Calculated properties

Formula; Symmetry; Case; Method; Remark; Result
Cr3GaC; #63; neutral nitrogen interstitial, 30-atom host supercell; HSE06; -; "density of states within about 0.4 eV of the Fermi level 0.254 states/eV per atom; spin polarisation near the Fermi level -30.48 %; net spin moment of the cell 28.98 μB; largest spin moment on one atom 2.051 μB"
(110) Ru2AuAl3 surface; #123; t_film = 10.9 Å; r2SCAN; -; computed band gap 0.00 eV
Y2IrNi; P21/m; -; PET-OMat-S (machine-learned potential); -; bulk modulus 90 GPa
VSnSe4; -; sulfur on the selenium site (next to 2 Sn and 1 V) in a sheet, with 4.17% sulfur; PBEsol; doubtful: the cells may differ in a second way, such as a distortion that only some of them made, so their differences needn't come from the stated change; work function 5.47 eV
Mn2Ni5Ge; #55; neutral antisite nickel on the germanium sublattice, 32-atom host supercell; PBEsol; -; "mean outward shift of the defect site's first shell of neighbours -0.021 Å; largest shift of a host atom 0.109 Å"
(110) RuIr3 surface; #123; t_film = 5.7 Å; HSE06; -; computed band gap 0.00 eV
AlB3N4; #160; -; PET-MAD-S 1.6 (machine-learned potential); -; volume 7.0 Å³ per atom
CsKS; #62; -; optB88-vdW; -; formation energy -1.44 eV per atom
Ga8AlInAs2P8; #5; -; PBEsol; -; formation energy -0.38 eV per atom
HfTi2GeO8; #8; indium on the titanium site (5-fold site), sublattice concentration 1/6; r2SCAN; -; substitution energy 6.35 eV
(110) FrInO2 surface; #122; t_film = 6.7 Å; r2SCAN; -; surface energy 0.75 J/m²
InSbO3; R-3; -; HSE06+D3(BJ); doubtful: it includes the strain energy of another functional's geometry; formation energy -1.48 eV per atom
BaCuAsS4; I-4; neutral As vacancy, 28-atom cell; LDA; doubtful: the moment doesn't fit the electron count, so bands are partly filled on this k-mesh; "net spin moment of the cell 0.580 μB; largest spin moment on one atom 0.120 μB"
KRhTe2; #166; neutral antisite tellurium on the rhodium sublattice, 28-atom host supercell; r2SCAN; -; "mean outward shift of the defect site's first shell of neighbours 0.303 Å; largest shift of a host atom 0.306 Å"
Sn8TeS7; #8; -; r2SCAN+rVV10; -; volume 25.9 Å³ per atom
(10-10) Y3PtAu2In3 surface; #189; t_film = 6.6 Å; r2SCAN; -; work function 3.35 eV
Hf6Ir5Rh; #2; neutral iridium monovacancy (next to 7 Hf and 4 Ir), 24-atom host supercell; r2SCAN; -; "mean outward shift of the defect site's first shell of neighbours 0.009 Å; largest shift of a host atom 0.247 Å"
HfS2; I41/amd; P substituting for S, 1 in 16; PBEsol; -; "lattice constant a 7.181 Å; lattice constant c 10.26 Å; mean distance from the doped site to its 3 nearest neighbours 2.562 Å; change in volume per atom -0.698 %"
In8P3As2Sb3; Cm; neutral In vacancy (site 8 of 8), 48-atom cell; PBEsol; -; "mean outward shift of the defect site's first shell of neighbours -0.345 Å; largest shift of a host atom 0.415 Å"
Zn8SeTe7; #8; neutral fluorine interstitial, 32-atom supercell, referenced to the pure elements; HSE06; doubtful: it includes the strain energy of another functional's geometry; formation energy -1.30 eV
(010) GdRu2B2 surface; #70; t_film = 8.9 Å; LDA+U; doubtful: it includes the strain energy of another functional's geometry; surface energy 2.37 J/m²
LiBaOH; P4/nmm; neutral Ba vacancy, 32-atom cell; DSH; doubtful; "computed widest gap near the Fermi level 3.191 eV; net spin moment of the cell 2 μB"
TaW2Mo3C3; #8; neutral carbon monovacancy (next to 4 Mo, 1 Ta and 1 W), 27-atom host supercell; r2SCAN; -; density of states within about 0.4 eV of the Fermi level 0.436 states/eV per atom
CrGa3; #136; neutral gallium monovacancy (2-fold site), 32-atom host supercell; r2SCAN+rVV10; doubtful; "net spin moment of the cell 3 μB; largest spin moment on one atom 1.816 μB"
Ir3RhIn4; #139; -; PBEsol; doubtful: the cell is unstable against strain in DFT; "elastic constant C11 300.8 GPa; elastic constant C12 108.8 GPa; elastic constant C13 171.7 GPa; elastic constant C33 239.1 GPa; elastic constant C44 91.50 GPa"
Ag9Ga2Sn; #123; neutral gallium monovacancy, 24-atom host supercell; OFR2; doubtful; density of states within about 0.4 eV of the Fermi level 0.331 states/eV per atom
(010) LaCo2Ga5 surface; #71; t_film = 6.8 Å; HSE06; -; work function 4.03 eV
SnGeSc4Te8; #21; -; PBEsol; doubtful: it relaxed to a cell whose proportions differ from the given one's by over 8%; volume 28.9 Å³ per atom
Ni5Al; Pmmn; (010) surface, 11.1 Å film; HSE06; doubtful; work function 4.18 eV
(100) YCoSn surface; #62; t_film = 10.8 Å; PBEsol; -; surface energy 1.52 J/m²
CaMgP2Se6; -; neutral selenium monovacancy in a sheet, 30-atom host supercell; r2SCAN-L; doubtful; ionization potential 6.29 eV
(11-20) zirconium(IV) nitride surface; #166; t_film = 6.8 Å; r2SCAN; -; ionization potential 3.88 eV